Calculated properties

According to PBE+D3(BJ), a (10-10)-oriented surface of cinnabar CdTe (5.2 Å thick film) (remark: doubtful: it includes the strain energy of another functional's geometry) has a surface energy of 0.3 J/m².